Computed values

Hf₃C₂F [P3̄m1, No. 164] / SevenNet-0 (machine-learned potential) / ΔEf: -1.39 eV atom⁻¹
KNaLiSb [R3m, No. 160] / PET-OMat-S (machine-learned potential) / ΔEf: -0.46 eV atom⁻¹
La5YO9 [P31m] / OFR2 / ΔEf: -3.57 eV atom⁻¹
V₂CGe [P6₃/mmc, No. 194] / SevenNet-l3i5 (machine-learned potential) / ΔEf: -0.52 eV atom⁻¹
BeZn₂Se₃ [P3m1, No. 156] / SevenNet-l3i5 (machine-learned potential) / ΔEf: -0.72 eV atom⁻¹
ScV₂N [Cmmm, No. 65] / r2SCAN / ΔEf: -0.83 eV atom⁻¹
Zn₂HfSnO₆ [R3, No. 146] / r2SCAN-L / ΔEf: -2.21 eV atom⁻¹
YCu₂Sn [Fm3̄m, No. 225] / r2SCAN / ΔEf: -0.37 eV atom⁻¹
Cs₂CaMnBr₆ [P3̄m1, No. 164] / PET-OMat-S (machine-learned potential) / ΔEf: -1.75 eV atom⁻¹
Fr2Cs3HBr4 [Cm] / AM05 (remark: doubtful: it includes the strain energy of another functional's geometry) / ΔEf: -1.44 eV atom⁻¹
zircon-type BNbO₄ / PBEsol / ΔEf: -2.68 eV atom⁻¹
V₄PtZn [P4/mmm, No. 123] / HSE06 / ΔEf: -0.22 eV atom⁻¹